Simulation summary

Crystal  Space group  Method  Remark  Result
3R-CuLaO2  -  PBEsol  -  magnetic moment 0.00 μB/atom
LiO4STl  No. 173  r2SCAN+rVV10  -  volume 14.7 Å³/atom
CaNi4Th  No. 191  r2SCAN  the magnetic order is undecided  largest atomic moment 0.38 μB; magnetisation 0.00 T; size of the spin polarisation at Fermi level 0.0 %; lead of parallel spins over the best other order -3 meV per magnetic atom
NiSb2Zn  No. 164  r2SCAN  -  density 7.76 g/cm³; cohesive energy 2.93 eV/atom; states at Fermi level 0.384 per eV per atom
YO(OH) (yttrium oxide hydroxide)  No. 62  r2SCAN+rVV10  -  volume 10.7 Å³/atom
BLaPt3  No. 99  r2SCAN  -  density 14.55 g/cm³; energy above competing phases -46 meV/atom; cohesive energy 6.41 eV/atom; states at Fermi level 0.11 per eV per atom
Si: the Si(001) surface with 1 C, 2 F and 1 H added, and 1 Si removed, structure fe9daf  -  r2SCAN  -  energy from the start -0.42 eV
NbMnSb  F-43m  r2SCAN  -  density 7.96 g/cm³; cohesive energy 4.22 eV/atom; states at Fermi level 0.341 per eV per atom
NdNi4Sr2  No. 166  r2SCAN  -  formation energy -0.14 eV/atom
Na3ScF6 (sodium hexafluoroscandate)  No. 146  TASK  -  calculated excess of the least direct gap over the band gap in TASK 0.01 eV
CaThCu2Si2  P-3m1  r2SCAN  -  calculated band gap 0.00 eV
AlAs, doped with 10^19 cm⁻³ Cd, grown at 900 °C with anion share 0.3  -  VASP (PBEsol with hybrid band edges)  in holes, at the solubility limit  log10 of the doping limit per cm³ 17.28